Relaxed structures from a DFT study of interstitial B at the coincidence interface of RhAl(110) with O-terminated α-quartz SiO2(0001)

They can include metastable forms and reference structures, such as a clean host or a free molecule. Learned potentials proposed many of the starting structures, and made any amorphous part.

A slab (Al61BO72Rh61Si30, net moment 1.9 μB), relaxed in r2SCAN with the first 38 atoms held:
225
Lattice="0 8.4245 0 -14.8926 0 0 0 0 36.87" pbc="T T F"
Si -5.125 2.963 15.341
Si -7.641 7.001 15.289
Si -2.621 7.114 15.312
Si -10.2 2.523 15.372
Si -0.187 2.791 15.373
Si -12.622 6.789 15.406
O -1.437 8.027 15.895
O -3.936 3.695 16.121
O -11.61 2.44 16.175
O -14.025 6.661 16.205
O -8.972 6.839 16.205
O -6.437 7.47 16.239
O -1.427 2.673 16.416
O -6.325 2.757 16.416
O -9.073 2.814 16.507
O -14.063 3.468 16.507
O -3.625 6.866 16.564
O -11.574 7.216 16.624
Al -0.347 7.653 17.193
Al -12.498 3.417 17.413
Al -9.851 7.687 17.483
Al -3.614 3.521 17.828
Al -6.742 3.625 17.899
Al -0.682 3.595 17.859
Al -6.664 7.776 17.946
Al -9.608 3.59 18.023
Al -3.731 7.873 18.018
Rh -2.101 1.332 18.122
Al -12.581 7.77 18.12
Rh -14.122 1.272 18.214
Rh -8.294 1.284 18.189
Rh -11.154 1.368 18.217
Rh -5.258 1.433 18.183
Rh -11.219 5.459 18.215
Rh -14.065 5.607 18.196
Rh -8.239 5.644 18.19
Rh -5.18 5.597 18.221
Rh -2.212 5.625 18.195
O -2.749 1.035 6.498
O -8.439 1.5 6.645
O -6.136 5.408 6.628
O -11.153 5.582 6.606
O -4.102 1.058 6.682
O -13.623 1.513 6.815
O -1.944 4.702 6.778
O -10.153 6.41 7.567
O -5.233 6.353 7.575
O -12.613 2.353 7.749
O -7.537 2.224 7.77
Si -8.527 0.997 8.18
Si -3.43 1.279 8.244
Si -6.109 5.149 8.223
Si -11.075 5.219 8.18
Si -2.045 4.264 8.331
Si -13.467 1.124 8.382
O -2.779 2.787 8.406
O -10.401 3.881 8.716
O -7.963 8.016 8.657
O -12.765 8.185 8.82
O -2.748 8.322 8.807
O -5.372 3.909 8.883
O -9.788 1.351 9.118
O -0.624 3.973 9.095
O -2.641 5.586 9.11
O -4.756 1.387 9.22
O -7.346 5.526 9.182
O -12.264 5.624 9.189
O -14.658 1.446 9.415
Si -10.3 2.715 9.815
Si -7.878 6.906 9.821
Si -2.874 7.042 9.807
Si -12.751 6.986 9.907
Si -5.294 2.706 9.957
Si -0.334 2.789 10.14
O -11.738 2.402 10.496
O -9.327 6.581 10.476
O -14.213 6.782 10.521
O -4.344 6.966 10.496
O -6.757 2.419 10.594
O -1.681 2.393 10.929
O -9.271 3.175 10.969
O -1.808 7.322 11.013
O -6.887 7.451 10.973
O -4.26 3.161 11.122
O -11.749 7.338 11.129
O -14.118 3.273 11.21
Si -5.421 7.315 11.644
Si -12.656 2.884 11.743
Si -7.829 2.985 11.664
Si -10.259 7.104 11.69
Si -0.36 7.159 11.69
Si -2.863 2.931 11.886
O -9.689 0.086 12.223
O -7.355 4.411 12.238
O -5.077 0.289 12.391
O -12.023 4.199 12.415
O -14.748 0.049 12.514
O -2.445 4.347 12.542
O -12.723 1.697 12.84
O -0.383 5.97 12.782
O -5.463 6.132 12.751
O -7.978 1.952 12.901
O -10.267 6.045 12.926
O -3.006 1.811 13.031
Si -8.834 0.704 13.44
Si -6.4 4.995 13.406
Si -13.698 0.651 13.589
Si -4.081 0.746 13.584
Si -11.129 4.848 13.581
Si -1.36 4.96 13.558
O -5.506 3.807 14.017
O -0.426 3.776 14.144
O -3.325 7.839 14.069
O -7.843 8.046 14.074
O -10.203 3.737 14.289
O -12.768 7.931 14.273
O -9.878 1.15 14.603
O -7.311 5.573 14.606
O -12.121 5.423 14.739
O -14.468 1.421 14.796
O -4.812 1.446 14.835
O -2.077 5.683 14.799
Al -0.72 1.444 20.142
Al -6.705 1.461 20.132
Al -3.685 1.472 20.081
Rh -2.201 3.543 20.124
Rh -14.128 3.568 20.134
Al -6.681 5.681 20.123
Al -0.73 5.673 20.113
Al -9.659 1.45 20.168
Al -12.638 1.463 20.164
Rh -11.142 3.545 20.184
Rh -8.148 3.575 20.156
Rh -5.184 3.57 20.164
Al -12.633 5.65 20.187
Al -9.666 5.676 20.158
Al -3.691 5.667 20.151
Rh -14.137 7.743 20.188
Rh -11.118 7.767 20.179
Rh -8.16 7.779 20.18
Rh -5.184 7.798 20.164
Rh -2.222 7.8 20.175
Al -12.638 3.562 22.223
Al -9.661 3.568 22.222
Al -6.66 3.572 22.228
Al -3.695 3.567 22.216
Al -0.712 3.566 22.199
Al -12.632 7.776 22.211
Al -9.642 7.781 22.235
Al -6.685 7.788 22.215
Al -3.688 7.792 22.215
Al -0.726 7.777 22.224
Rh -14.123 1.458 22.254
Rh -11.144 1.46 22.283
Rh -8.164 1.482 22.269
Rh -5.18 1.469 22.265
Rh -2.211 1.483 22.272
Rh -14.131 5.671 22.268
Rh -11.14 5.676 22.274
Rh -8.158 5.672 22.268
Rh -5.185 5.69 22.269
Rh -2.208 5.665 22.259
Al -0.713 1.471 24.348
Rh -14.123 3.575 24.334
Rh -8.168 3.576 24.345
Al -12.632 5.678 24.349
Rh -14.116 7.785 24.323
Rh -11.139 7.785 24.345
Rh -8.17 7.796 24.335
Rh -5.192 7.795 24.347
Rh -2.208 7.787 24.34
Al -12.637 1.469 24.364
Al -9.661 1.473 24.366
Al -6.671 1.476 24.355
Al -3.69 1.477 24.378
Rh -11.143 3.578 24.351
Rh -5.183 3.579 24.367
Rh -2.207 3.585 24.368
Al -9.651 5.679 24.357
Al -6.684 5.681 24.352
Al -3.696 5.681 24.357
Al -0.714 5.679 24.358
Rh -14.12 1.456 26.41
Rh -11.145 1.47 26.429
Rh -8.169 1.472 26.42
Rh -14.105 5.695 26.398
Rh -11.14 5.681 26.419
Rh -8.172 5.684 26.416
Rh -5.203 5.694 26.441
Rh -2.205 5.712 26.448
Al -6.732 7.791 26.44
Al -3.706 7.8 26.424
Rh -5.196 1.466 26.466
Rh -2.178 1.452 26.454
Al -12.633 3.574 26.472
Al -9.66 3.576 26.487
Al -6.71 3.578 26.474
Al -3.693 3.575 26.487
Al -0.686 3.562 26.485
Al -12.61 7.793 26.454
Al -9.659 7.789 26.483
Al -0.68 7.807 26.45
Al -3.595 1.497 28.542
Rh -11.151 3.555 28.477
Rh -8.169 3.575 28.488
Rh -14.096 3.677 28.463
Rh -2.217 3.67 28.547
Al -3.741 5.662 28.53
Rh -14.113 7.683 28.474
Rh -11.147 7.797 28.473
Rh -8.157 7.79 28.482
Rh -5.182 7.798 28.532
Al -12.761 1.474 28.64
Al -9.662 1.472 28.637
Rh -5.209 3.567 28.551
Al -12.587 5.673 28.649
Al -9.67 5.675 28.634
Al -0.666 5.657 28.621
Rh -2.259 7.738 28.592
Al -6.721 1.479 28.674
Al -6.723 5.674 28.657
Rh -0.613 1.527 28.856
B -3.776 7.743 29.805
Al -3.71 3.588 30.393
Al -0.556 8.248 30.415
